DFT results

crystal  space group  case  functional  remark  result  observed
RuCu2  P-3m1  -  rSCAN  -  calculated electronic band gap 0.00 eV  -
Ba2CuZnO4  P4/mmm  -  SevenNet-l3i5 (machine-learned potential)  -  frequency of the lowest Γ-point optical mode (negative values denote imaginary frequencies) 71.10 1/cm  -
NaNCO  R3m  under 5 GPa pressure  HSE06@PBE  -  calculated smallest direct gap 6.312 eV  -
RbKAuSb  P21/m  -  r2SCAN+D4  doubtful  directional harmonic mean hole mass ⟨1/m_h*⟩⁻¹ 1.635 mₑ  -
Hf4PtPd  P4/mmm  -  DFT-r2SCAN  -  unit-cell parameter a 3.289 angstrom; unit cell dimension c 10.69 angstrom; D_calc 14.59 g/cm^3; mean NN distance 2.871 angstrom; shortest Pd–neighbor distance in the first coordination shell 2.880 angstrom; longest Pd–X distance (X = first-shell neighbor) 2.880 angstrom  -
WSTe  P3m1  -  r2SCAN+rVV10  -  frequency of the lowest Γ-point optical mode (negative values denote imaginary frequencies) 19.68 1/cm  -
HfTi2  P-6m2  -  AM05  -  volume per atom 18.1 Å3/atom  -
SrIr2In2  I4/mmm  -  PET-OMat-S (machine-learned potential)  -  B_0 96 GPa  -
sphalerite (ZnS)  -  uniaxially strained by +2% along [001]  PBEsol+U+D3(BJ)-ATM  -  frequency of the lowest Γ-point optical mode (negative values denote imaginary frequencies) 291.3 1/cm; mean high-frequency relative permittivity 5.842; polarization-averaged long-wavelength refractive index 2.417; double refraction (n_e − n_o) 0.021  unstrained ZnS (cubic, F-43m): electronic permittivity 5.13; unstrained ZnS (wurtzite, P63mc): size of the birefringence 0.004 (single crystal, at 1400 nm); unstrained ZnS (β, F-43m): refractive index 2.4
LaAg4Zn2  I4/mmm  cell parameters taken from LaAg4Al2  DFT-r2SCAN  -  phonon-limited in-plane resistivity ρ_ab at room temperature 27.45 μΩ cm; c-axis electron-phonon resistivity at room temperature 22.33 μΩ cm; electron-phonon coupling constant λ 0.546; electronic mean free path at room temperature 5.694 nm  -
ScInN2  P-4m2  +0.75% uniaxial strain along [001]  DFT-PBEsol  -  volume per atom 14.8 Å3/atom  -
GaAl5N4P2  P3m1  -  PET-MAD-S 1.6 (machine-learned potential)  -  formation enthalpy -0.97 eV atom⁻¹  -